First-principles data

* PrCd2 [P6/mmm]: self-consistent phonons (a learned potential corrected by r2SCAN, on DFT's structure as the potential relaxed it when warm) volume at 100 K by SCPH in a potential corrected to r2SCAN 26.33 Å³ per atom, anharmonicity σ at 100 K by SCPH in a potential corrected to r2SCAN 0.16
* CuSnSbSe3 [Pmn21]: r²SCAN density 5.49 g/cm³, energy above competing phases 16 meV/atom, cohesive energy 3.20 eV/atom
* tetragonal Bi₂NbO₄(AsO₄) [#82]: r2SCAN+rVV10 net magnetic moment 0.0 μB/atom
* rhombohedral LiMoO₃ [#161]: r²SCAN ratio of the second-greatest to the greatest of the three principal plasma energies 0.88, redness a* less yellowness b* 34
* tetragonal BaBiSb₂ [#123]: r2SCAN+rVV10 formation energy -0.5 eV/atom
* AgGaSiTe4 [I-4]: an optimally tuned hybrid with spin-orbit coupling computed band gap 1.8 eV
* orthorhombic TeO₂ [#43]: HSE06 static dielectric constant 17; vs expt.: TeO2 (P41212): static permittivity 23.4 (single crystal, 298 K)
* monoclinic Hg₂WO₂(TeO₃)₂ [#15]: HSE06 computed band gap 4.2 eV
* trigonal MoZn₉ [#164]: r²SCAN net magnetic moment 0.0 μB/atom
* trigonal K₂In₇ [#164]: anisotropic Eliashberg theory in PBEsol superconducting temperature by anisotropic Eliashberg theory 2.6 K
* orthorhombic NaBaNiGa [#63]: GGA-PBEsol volume 29 Å³/atom
* tetragonal NaBiS₂ [#141]: r2SCAN+rVV10, averaged at 300 K mean hole mass 0.16 mₑ
* tetragonal CsZn₄SnAs₂ [#123], wavelength: 633, thickness: 10: r²SCAN least plasma energy over polarisations 0.45 eV, width of the clear window above the lowest plasmon 0.00 eV, reflectance at 633 nm 32 %, plasmonic quality −ε1/ε2 at 633 nm 0.00, lightness L* 69, redness a* -4
* NaLi2VO4 [I-42m]: r2SCAN+rVV10 density 2.86 g/cm³, energy above competing phases 10 meV/atom, cohesive energy 5.09 eV/atom
* orthorhombic Hf₂Be₂Zn [#65]: r²SCAN density 9.85 g/cm³, energy above competing phases 35 meV/atom, cohesive energy 4.59 eV/atom, states at Fermi level 0.46 per eV per atom
* monoclinic KNaTiO₃ [#15]: r²SCAN net magnetic moment 0.0 μB/atom
* Ag9Au7S8 [R-3m]: r2SCAN, of the electrons alone, at long wavelengths refractive index 3.009, birefringence 0.024
* AgBiHgI6 [R3]: r2SCAN with spin-orbit coupling spin splitting at the valence edge in r2SCAN 2 meV, Rashba coefficient of the valence edge in r2SCAN 0.04 eV Å, spin splitting at the conduction edge in r2SCAN 293 meV, valley splitting of the valence edge in r2SCAN 0.000 meV
* tetragonal ThSnPo [#129]: r2SCAN+rVV10 formation energy -0.9 eV/atom
* Ag2SeO3 [P31m]: rev-vdW-DF2 net magnetic moment 0.0 μB/atom
* orthorhombic Mo₂NiAl₂B₂ [#65]: PBEsol, quasi-harmonic to first order mean linear thermal expansion at 300 K by PBEsol 8.0 10⁻⁶/K, mean linear thermal expansion from 300 to 1000 K by PBEsol 9.2 10⁻⁶/K, mean Grüneisen parameter at 300 K by PBEsol 1.75, thermal pressure coefficient at 300 K by PBEsol 5.13 MPa/K
* tetragonal NiRhSb [#129]: r²SCAN volume 15 Å³/atom
* tetragonal Li₂HgSnTe₄ [#82]: DD-RSH-CAM with spin-orbit coupling computed excess of the least direct gap over the band gap by DD-RSH-CAM 0.00 eV
* hexagonal ThRu₃B₂ [#191]: r²SCAN density 11.41 g/cm³, energy above competing phases 19 meV/atom, cohesive energy 6.73 eV/atom, states at Fermi level 0.65 per eV per atom
* tetragonal Au₂InAl₂ [#139]: r²SCAN volume 19 Å³/atom
* hexagonal YRh₂Zn₃ [#191]: r²SCAN net magnetic moment 0.0 μB/atom
* tetragonal AcAgSb₂ [#129]: r2SCAN+rVV10 net magnetic moment 0.0 μB/atom
* tetragonal Li₂Sn₃ [#123]: r²SCAN density 5.58 g/cm³, energy above competing phases 20 meV/atom, cohesive energy 2.83 eV/atom, states at Fermi level 0.35 per eV per atom
* trigonal LiAcSbH [#156]: r²SCAN static dielectric constant 19
* hexagonal PaRuSn [#189]: r²SCAN volume 21 Å³/atom
* trigonal ThMg₂Ge₂ [#164]: HSE06 computed band gap 0.1 eV
* orthorhombic K₂HgSn [#63]: r2SCAN+rVV10 net magnetic moment 0.0 μB/atom